First-principles data

Compound; Space group; Case; Theory; Theoretical direct band gap [eV]
MgSO4; I41/amd; (110) surface, 9.3 Å film; HISS; 8.188
InAlSe2; P-1; -; vdW-DF3-opt1; 0.911
β-NaGaO2; -; -; GW (G0W0@PBE); 4.954
CdZnS2; Pmc21; -; HISS; 3.096
AlB2N2P; I-4m2; (100)-oriented surface, 7.4-Å-thick slab; HSE06; 1.720
YHOS; P21/m; (010)-oriented surface, 9.7-Å-thick slab; HISS; 4.513
KCuH2; C2/m; (110)-oriented surface, 4.2-Å-thick slab; r²SCAN; 2.003
orthorhombic perovskite YInO3; -; -; HISS; 5.217